First-principles data

With HSE06 on r2SCAN geometries, we obtain for an In atom (bonded to 5 O; 3.65 Å from the defect) at an O vacancy (charge 0; the missing O was bonded to 3 In; nearest metals In at 1.9 Å, In at 2.0 Å, In at 3.0 Å, Zn at 3.3 Å and In at 3.6 Å) in a-InGaZnO4 at a low density of 4.75 g/cm³ (remark: such values missed their lab check, which had only other elements; a learned potential made the glass) a quadrupole coupling C_Q of ¹¹⁵In of 286 MHz.